Simulation summary

DFT-PBEsol gives rhombohedral Bi a lowest optical-branch frequency at the BZ center (negative for an imaginary mode) of 65.24 cm⁻¹.